First-principles data

When KNa4Ba intermetallic in P-6m2, #187 is calculated with PBE, the DOS within ~0.4 eV of E_F is 0.749 states/eV per atom. When Al1 As5 In5 P1 in Pm, #6 is calculated with r2SCAN, the directionally averaged hole effective mass (harmonic mean) is 0.096 m0 and the energy of mixing ΔE_mix (reference states: In6PAs5 and Al6PAs5, both in space group Pm) is 13.34 meV/atom. We ran revPBE on the (001) surface of rock-salt TiN in Fm-3m (4.2 Å film) (remark: doubtful: it includes the strain energy of another functional's geometry) and found that its surface energy is 1.12 J m⁻². We ran PET-OMAD-S (machine-learned potential) on CsRbAg4I6 (cesium rubidium silver iodide) in Amm2, #38 and found that its polycrystalline transverse sound velocity is 0.989 km/s and its θ_D from the mean sound velocity is 97.64 K. We ran PBE on a (100) film of PtGe2 (about 12 Å thick, with Cu for the outermost Ge) and found that its DOS within ~0.2 eV of E_F is 0.470 states/eV per atom. We ran PBE+D3(BJ) on HfZrSe6 (hafnium zirconium selenide) in Pm, #6 and found that its DOS within ~0.2 eV of E_F is 0.121 states/eV per atom. When the (001) MoPt2-type VPt2 surface (12.6 Å film) is calculated with r²SCAN+rVV10, the DOS within ~0.2 eV of E_F is 1.113 states/eV per atom. When the (111) surface of CaSr3 in Pm-3m (13.6 Å film) is calculated with PBEsol (remark: doubtful), the DOS within ~0.2 eV of E_F is 1.248 states/eV per atom.